Simulation summary

compound & space group & case & method & result & experiment \\
\hline
tetragonal Hf$_{4}$NaPd$_{2}$Tc$_{3}$ & No. 123 & - & r²SCAN & magnetization M 0.0 μB per atom & - \\
rhombohedral B$_{2}$BaO$_{6}$Pb & No. 148 & - & a calculation of effective masses (r2SCAN on HSE06+D3's structure, without spin-orbit coupling) & hole effective mass in the lightest direction 3.23 m₀; highest hole effective mass in any crystal direction 6.61 m₀; VB1–VB2 splitting at the VBM 0.47 eV; smallest splitting between the lowest and next conduction bands near the conduction band minimum 3.62 eV; minimum splitting between the top two valence bands near the VBM 0.14 eV & - \\
trigonal AsB$_{4}$P$_{3}$ & No. 156 & - & r2SCAN, from the elastic constants & polycrystalline longitudinal sound velocity 10.27 km s⁻¹; polycrystalline transverse sound velocity 6.74 km s⁻¹; Θ$_{D}$ (elastic) 954 K & - \\
monoclinic CaLa$_{2}$O$_{6}$Ti & No. 14 & - & r²SCAN & calculated direct gap E$_{g}$^dir 3.78 eV & - \\
orthorhombic AgLiO$_{2}$ & No. 67 & (110) surface plane & r2SCAN+rVV10 & E$_{vac}$ − E$_{VBM}$ 6.3 eV & - \\
MoTe2, doped with 10^19.8 cm⁻³ Nb, grown at 550 °C with anion share 0.7 & - & - & HSE06 with charged-cell correction & acceptor level measured from the valence-band edge 0.108 eV & - \\
cubic AlLi & No. 221 & - & r2SCAN+rVV10 & formation energy per atom -0.1 eV atom⁻¹ & AlLi (Fd-3m): formation enthalpy -13 kcal/mol (298 K) \\
configuration 465821 of the (+1 F, +2 H, −1 O) defect with charge +1 in m-HfO$_{2}$ & - & - & r²SCAN & ΔE vs. initial structure -1.38 eV & - \\
Sm$_6$PdCd$_2$ & P-62m, No. 189 & - & r²SCAN & ρ 7.83 g/cm³; electronic DOS g(E$_{F}$) 0.809 per eV per atom & - \\
TiV2C & P4/nmm & - & r2SCAN+rVV10 & calculated band-gap energy 0.0 eV & - \\
SiC: 4H-SiC with 2 N and 1 H added, and 3 C removed, in charge state +1, structure e4a4a5 & - & - & PBEsol & ΔE vs. initial structure -2.05 eV & - \\
orthorhombic AlLu$_{2}$Ru$_{2}$ & No. 71 & - & r²SCAN & ρ 10.09 g/cm³; formation energy ΔE$_{cp}$ relative to the most competing phases 15 meV per atom; atomisation energy per atom 5.51 eV atom⁻¹; electronic DOS g(E$_{F}$) 0.70 per eV per atom & - \\